intermediate species in the vapor-phase ligand exchange of PtF6 with SiCl4 producing PtClF5 and SiCl3F, triplet, whose only reacting bonds are the old Pt-F and the new Si-F by ωB97X-D3(BJ) => d(Pt–F) for the bond broken by the reaction 2.13 angstrom, Mayer bond order of the Pt–F bond broken in the reaction 0.23, d(Si–Cl) for the bond broken by the reaction 3.46 angstrom, Mayer bond order of the Si–Cl bond broken in the reaction 0.06, r(Pt–Cl) for the bond made in the reaction 6.55 angstrom, Mayer bond order of the Pt–Cl bond formed in the reaction 0.00
hydroxylated m-HfO2(-111) surface (OH coverage: 2.3 nm⁻² terminal, 2.3 nm⁻² bridging), loss peak (mostly the O-H stretch of OH bonded to Hf) in the infrared difference spectrum (after less before, reacting groups only, field normal to the surface, 20 cm-1 line width) of the step O-H* + SiCl4 → O-SiCl3* + HCl, 1.3 nm² per periodic cell by r2SCAN+rVV10 (remark: not checked against measurements; the product may have lower forms) => per-cell reduction in infrared intensity I_IR, from peak height as a single-line equivalent 13 km/mol
monoclinic ZrO2 (space group P21/c), Pd on Zr's site, net spin 2 μB at charge +2 and 1 μB at charge +1, in a metastable form at charge +2 by DD-r2SCAN + one-dimensional multiphonon theory with HSE06 coupling (remark: the same atoms are lower as another defect; the host also self-traps holes; from an extrapolated curve; such values missed their lab check badly, and real capture can be far faster) => direct nonradiative multiphonon hole capture cross section at T = 300 K, initial charge state +1 1e-16 cm²
reaction Ir(C2H4)2(Cp)* → Ir(C2H4)2* + (Cp)* on Ir(211) precovered with 7.7 O per nm², slab cell with a surface area of 1.82 nm² by rev-vdW-DF2 (remark: this method missed its lab check on clean surfaces' barriers; the barrier may be too high, as the path starts above the reactants' lowest state; a lower path may have been missed; DFT didn't follow the whole path) => E_TS − E_IS, with the adsorbed reactant as initial state 1.28 eV
clean GaN(10-10) with adsorbed MoCl5, associative (non-dissociative) adsorption at 1.01 nm⁻² by rev-vdW-DF2//r2SCAN+rVV10 (remark: not checked against measurements; partly dissociated, with a bond stretched by over 18%; at best metastable, as a reacted form is lower in r2SCAN+rVV10) => energy of adsorption, negative when adsorption is favorable -3.68 eV
unfunctionalized (10-10) face of ZnO in the wurtzite structure, O atom (in C5HF6O2; bonded to C, and to Zn of the surface; one of 2 alike) of reacted hexafluoroacetylacetone (enol) (split into C5HF6O2 (on Zn) and H (on O)), adsorbate coverage of 0.75 per nm² by HSE06 ΔSCF on r2SCAN+rVV10 geometries (remark: its lab check passed, but had no case like this; other products may be lower) => O 1s BE (vs. E_vac of the adsorbate-free surface, one-point calibration to experiment) 537.29 eV, O 1s chemical shift referenced to the substrate's own O 1s line 1.92 eV
a-In–Ga–Zn–O with cation ratio In:Ga:Zn = 1:3:2, Ga atom (with a share of the trapped electrons; neighbours O at 1.87, 1.92 and 1.93 Å; nearest metal Ga at 2.50 Å; 1.6 Å from the defect) at an O vacancy with one H 2.2 Å away (charge -1; as H on metal; the missing O was bonded to 3 Ga; the metals nearest to the vacant site are Ga at 1.6 Å, Ga at 1.6 Å, Ga at 2.5 Å, Ga at 3.2 Å and Ga at 3.3 Å) by r2SCAN ΔSCF (remark: not checked against measurements; a learned potential made the glass; metals trap two of the electrons, and in HSE06 such forms are almost never as stable as charge +1; without the cell's charged background, about 0.2 eV higher per unit of positive charge) => core-electron binding energy shift ΔCEBE of Ga 2p from the Ga mean in the defect-free film 0.04 eV
H-covered InN(0001), reaction NH2(g) + H* → NH3(g) (abstraction by a radical) at a surface In atom, H on three top atoms in four, 1.30 nm² cell by r2SCAN+rVV10 (remark: not checked against measurements; its electronic state is in doubt) => energy of the separated products relative to the separated reactants -2.28 eV, energy change from separated reactants to products still adsorbed on the surface -3.79 eV, energy cost of desorbing the gaseous product from the surface 1.51 eV
W2C (space group P-31m, No. 162), Ge_i migration by r²SCAN => Bader charge of Ge in the lowest-energy configuration -0.15 e, magnetic moment of Ge in the lowest-energy state 0 μB, relaxation volume in the lowest-energy state 14.2 Å^3, shortest Ge-C distance in the lowest-energy state 2.23 angstrom, shortest Ge-W distance in the lowest-energy state 2.45 angstrom
amorphous oxide of In and Ga in the atomic ratio 1:5, Ga atom (with a share of the trapped electrons; neighbours O at 1.86, 1.91 and 1.96 Å; nearest metal Ga at 2.42 Å; 1.7 Å from the defect) at an O vacancy (charge 0; the missing O was bonded to 3 Ga; nearest metals Ga at 1.7 Å, Ga at 2.2 Å, Ga at 2.2 Å, Ga at 3.4 Å and Ga at 3.5 Å) by r²SCAN (remark: such values missed their lab check; a learned potential made the glass; includes a lasting rearrangement of the glass; the sign means little, as η is near 1) => ⁷¹Ga quadrupole coupling C_Q (eQV_zz/h) -17.9 MHz, EFG asymmetry parameter η 0.99
slab model of the monoclinic Hf0.5Zr0.5O2 (-111) surface (P21/c, free-standing, 6 cation layers), Hf/Zr alternating planes, non-passivated, 1 Ca_Hf and 1 V_O in each 44 Å² cell, dopants placed in the second cation layer by LDA on r2SCAN+rVV10 geometries (remark: the same calculation in r2SCAN+rVV10 missed its lab check; includes a move of the O vacancy to the surface) => segregation energy of Ca from the film's middle, negative if favorable -1.074 eV per Ca
gaseous NbF4(NHtBu), name: (tert-butylamido)tetrafluoroniobium by ωB97M-V//ωB97X-D3(BJ) (remark: not checked against measurements; the ion is at best metastable) => adiabatic IE 9.01 eV
HCl-assisted H2O2 oxidation of the Si-Si bond of the Si model cluster Si(SiH3)3-SiH3 in aqueous solution, 3 additional explicit water molecules, 1 M preassociated etchant, single-step oxidation by PBE0-D3(BJ)/SMD//B3LYP-D4 (remark: this method missed its lab check) => ΔG‡ at 25 °C (maximum rise in G from the reactants or any prior minimum) 120.5 kJ mol⁻¹, lg(k/s⁻¹) per bond from Eyring theory at 25 °C and c(preassociated etchant) = 1 mol/L -8.3
amorphous oxide of In and Ga in the atomic ratio 2:1, Ga atom (bonded to 4 O; to 5 O without the defect; 2.18 Å from the defect) at an O vacancy (charge 0; the missing O was bonded to 2 In and 1 Ga; nearest metals In at 1.9 Å, In at 2.1 Å, Ga at 2.2 Å, In at 3.6 Å and In at 3.6 Å) by r²SCAN (remark: such values missed their lab check; a learned potential made the glass; it may ionize in a larger cell) => ⁷¹Ga quadrupole coupling C_Q (eQV_zz/h) 21.5 MHz, EFG asymmetry parameter η 0.38
amorphous oxide of Ga and Zn in the atomic ratio 5:1, O atom (bonded to 2 Ga and 1 Zn; 2.94 Å from the defect) at an O vacancy (charge +2; the missing O was bonded to 3 Ga; nearest metals Ga at 2.2 Å, Ga at 2.3 Å, Ga at 2.4 Å, Ga at 2.9 Å and Ga at 3.3 Å) by r²SCAN (remark: not checked against measurements; a learned potential made the glass; without the cell's charged background, about 0.2 eV higher per unit of positive charge; with the core hole its sign may differ) => initial-state ΔBE(O 1s) vs. the O mean in the defect-free film 0.56 eV, initial-state O 1s core-level shift (CLS) from the same atom's binding energy in the pristine structure 0.17 eV
α-Al2O3 (space group R-3c), Ca on Al's site next to Zr on Al's site, charge -1, spin 1/2, about C3 symmetry, nucleus: O with 4 Al at 1.83 to 1.99 Å, 4.36 Å from the atom with the most spin, mean of 3 alike by HSE => ¹⁷O HFC principal value A_ii (lowest in magnitude) -1.11 MHz, intermediate-magnitude principal value of the ¹⁷O hyperfine tensor -1.15 MHz, largest-magnitude principal value of the ¹⁷O hyperfine tensor -1.81 MHz, core-polarization contribution to the ¹⁷O isotropic hyperfine coupling constant 0.06 MHz
clean (100) facet of TiN, ordered monolayer of the sulfonic acid C6H6O3S (R-SO3H → RSO3* + ½ H2, R = phenyl), coverage 3.2 molecules nm⁻², 2 per surface cell by BEEF-vdW on rev-vdW-DF2 geometries (remark: not checked against measurements) => reaction energy per molecule relative to the uncoated surface and gas-phase molecules (negative = favorable) -2.69 eV, WF of the uncoated surface 3.14 eV
AlN (P63mc) at a doping level of 1.3×10²¹ cm⁻³ (2.78% substitution of Al by Ge), periodic dopants in charge state q = 0, undoped lattice parameters from r2SCAN, w/o SOC by r²SCAN (remark: not checked against measurements) => computed mean energy of the minority-spin in-gap impurity band above the valence band maximum 4.68 eV, computed offset from the valence band maximum to the lower edge of the minority-spin in-gap dopant band 4.34 eV, computed energy from the top of the valence band to the top of the minority-spin impurity band within the bandgap 4.81 eV, occupancy of the minority-spin in-gap impurity band 0.0 %, proportion of the impurity-induced minority-spin gap states residing on germanium 33 %, in-gap IB weight on the NN atoms of Ge (minority spin, ↓) 46 %
clean Mo(110) surface, N atom (bonded to 2 C and Zr) of intact adsorbed Zr(NEtMe)4, adsorbate coverage of 0.65 per nm² by RPBE ΔSCF on r2SCAN+rVV10 geometries (remark: not checked against measurements; the hole is probably overscreened in this small cell; a charge-transfer final state, so the main line may lie higher) => core-level N 1s binding-energy shift (relative to N bonded to 2 C and Zr in gaseous Zr(NEtMe)4, after adding the adsorbate-free surface's work function) -0.13 eV
rutile GeO2 (space group P42/mnm, No. 136), gallium replacing germanium, total spin moment of 1 μB in the 0 charge state and 0 μB in the -1 charge state by HISS (remark: from an extrapolated curve; such barriers missed their lab check, and real ones can be far lower) => Marcus barrier for electron capture in charge state 0 1.19 eV, classical hole-capture energy barrier from the crossing of the configuration-coordinate curves, initial charge -1 0.07 eV, nonradiative hole capture barrier in the Marcus approximation, charge state -1 before capture 0.07 eV
a-In–Ga–Zn–O with cation ratio In:Ga:Zn = 10:1:1, In atom (bonded to 5 O at 2.03 to 2.32 Å), defect-free, melt-quenched sample 5 by HSE06 on r2SCAN geometries (remark: such values missed their lab check, which had only other elements; a learned potential made the glass) => ¹¹⁵In C_Q 332 MHz
cubic diamond (C), interstitial boron atom, total magnetic moment 0 μB for q = +1 and 1 μB for q = 0, metastable configuration at q = +1 by HISS + one-dimensional multiphonon theory with HSE06 coupling (remark: other routes probably dominate; such values missed their lab check badly, and real capture can be far faster) => direct nonradiative multiphonon hole capture cross section at T = 300 K, initial charge state 0 3.8e-22 cm²
rock-salt TaC, tungsten–vacancy complex (W_Ta–V_Ta), lowest-energy state along the hop path by RPBE (remark: a rival form or path lies close; not checked against measurements) => P_min, lowest principal value of the elastic dipole tensor P_ij (P > 0 for expansion) -8.2 eV, intermediate principal elastic dipole component (sign convention: positive = expansive) -8.2 eV, elastic dipole tensor, max. principal value (> 0 for expansion) -7.1 eV
amorphous MgAl2O4, reaction Al-O + HF → Al-F + H-O of one molecule with one Al-O bond, at one 1.74 Å bond picked as typical, with the attacked Al bonded to 4 O, and the leaving O to 2 Al and 1 Mg at angles of 94° and 122° to the bond by rev-vdW-DF2 on r2SCAN+rVV10 geometries (remark: the same calculation in r2SCAN+rVV10 missed its lab check on reaction energies; a learned potential made the glass; other bonds change too; the search is unsure in glasses with a metal; the molecule falls apart with no barrier; the attacked bond doesn't fully break; includes a lasting rearrangement of the glass) => energy of the product minus that of the free molecule plus the empty glass -0.04 eV
AlHI2 adsorbed on Al/Cu-terminated η2-CuAl(001) (axes b < c < a) by r2SCAN+rVV10//rev-vdW-DF2 (remark: the same calculation in rev-vdW-DF2 missed its lab check on binding energies) => Gibbs adsorption energy within the harmonic approximation at 200 °C and 10 Pa -1.08 eV, Gibbs adsorption energy within the harmonic approximation at 300 °C and 10 Pa -0.81 eV, Gibbs adsorption energy within the harmonic approximation at 400 °C and 10 Pa -0.54 eV
an O dangling bond (backed by one Si) near the interface of amorphous SiO2 on monolayer MoS2, 0.7 Å into the amorphous SiO2 from interface 2 by TASK (remark: one site in one model; a metastable level in HSE06; includes a wider rearrangement of the stack; the defect moves or rebonds away from this site; the same calculation in HSE06 missed its lab check) => ε(+1/0) − E_VBM (monolayer MoS2) 0.62 eV
W (space group Pm-3n, No. 223), Cd in solid solution by r²SCAN (remark: this method missed its lab check on differences between solutes) => equilibrium activation enthalpy of vacancy-assisted diffusion, with its most stable site as the zero of energy 6.37 eV
Ga2O3 (space group R-3c), corundum-type structure, in shear on (0001) along [1-100], other stresses relaxed by GGA-PBEsol (remark: the same calculation in r2SCAN missed its lab check) => ideal shear strength τ_max (first peak of true stress vs. strain) 9.54 GPa
ZrBr4* + AlI2* → AlBrI2* + ZrBr3* over Al-terminated ZrAl3(110) in the D0_23 structure by r2SCAN+rVV10//rev-vdW-DF2 (remark: this method puts whole depositions too far uphill) => Δ_rE for separately adsorbed species 0.52 eV
gas-phase dissociation AsMe2(OSiMe3)⁻ (in loosely held pieces) → AsMe(OSiMe3)⁻ + CH3 by ωB97M-V//ωB97X-D3(BJ) (remark: not checked against measurements; the ion is at best metastable) => energy change on dissociation at 0 K 1.52 eV
2H-AlN, chromium replacing aluminum, charge 0, spin 3/2, about Cs symmetry, nucleus: Cr with 4 N at 1.95 to 1.98 Å, part of the defect and with the most spin by DD-PBE0 on HSE06 geometries => integrated spin magnetization in the atom's Voronoi volume 2.794 electrons
bare (110) face of GaAs, C atom (in C2H5; bonded to 3 H and C) of reacted GaEt3 (split into C4H10Ga (on As) and C2H5 (on Ga)), adsorbate coverage of 0.74 per nm² by HSE06 ΔSCF on r2SCAN+rVV10 geometries (remark: not checked against measurements; other products may be lower) => shift in carbon 1s binding energy from that of carbon bonded to 3 H and one C in gaseous triethylgallium (TEG) -1.08 eV